Simulation summary

monoclinic TlIn5S7 (P21/m) by hybrid DFT (HSE06) → theoretical band gap 1.23 eV
trigonal Ag3O (P-31m) by DFT (r2SCAN) → line resistivity at 8 nm linewidth and 300 K (square cross-section, r2SCAN with any spin-orbit coupling correction) 106.6 μΩ·cm, τ_Drude (300 K, r2SCAN, SOC-corrected where applicable) 28.2 fs, phonon-limited resistivity at 77 K from the Ziman formula (r2SCAN, including any spin-orbit correction) 8.36 μΩ·cm, Drude plasma energy at the r2SCAN level, with any correction for the spin-orbit interaction 1.76 eV, relative increase in electron-phonon resistivity with temperature at 300 K in r²SCAN (spin-orbit correction included, if any) 0.381 % per K, ratio of worst-direction to best-direction resistivity in r2SCAN, after any SOC correction 1.58
SrYGa3O7 (Cmm2), (221) surface by r2SCAN+rVV10 → specific surface energy 1.26 J/m²
Zn3Al2Te6 (R3) by at 0 K, r2SCAN → largest clamped electro-optic coefficient 3.85 pm/V, maximum clamped n³r/ε (ε along the applied field) 7.53 pm/V, maximum clamped electro-optic figure of merit n³r 77.9 pm/V
orthorhombic ScPtSi (Pnma) by DFT (r2SCAN) → bulk modulus 161 GPa
rhombohedral GeAs2Se4 (R-3m) by Meep, on r2SCAN with the gap of HSE06 → wire-grid extinction ratio (ER) at λ = 193 nm 6.8 dB, pass-axis transmittance of the wire grid at 193 nm 22 %
triclinic PbCuF6 (P-1) by r2SCAN+U → magnetic moment 0.00 μ_B/atom
rhombohedral NaMn3I8 (R-3m) by r2SCAN+rVV10 → theoretical band gap 0.00 eV
Cs6Hg4Cd (P63mc) by r2SCAN+rVV10 → minimum plasma energy over polarizations 1.15 eV, principal plasma energy ratio ħω_p,mid/ħω_p,max 0.99, fraction of incident solar radiation absorbed by a flat surface 53 %, light transmittance τ_v of a layer of thickness 10 nm under daylight illumination 61 %, plasmonic figure of merit −ε′/ε″ at 633 nm 0.14, spectral reflectance at 633 nm 35 %
monoclinic HfO2 (P21/c) by r2SCAN, quasi-harmonic to first order → α_c (300 K, r²SCAN) 9.0 ppm/K [experiment: linear thermal expansion coefficient 6.5 10⁻⁶/K (monoclinic, 273 to 673 K)]
hexagonal NaSc3Se4 (P63/mmc) by Meep, on r2SCAN → wire-grid extinction ratio (ER) at λ = 365 nm 13.3 dB, pass-axis transmittance of the wire grid at 365 nm 74 %
monoclinic Ni3Pd4 (C2/m) by DFT (r2SCAN) → magnetic moment 0.56 μ_B/atom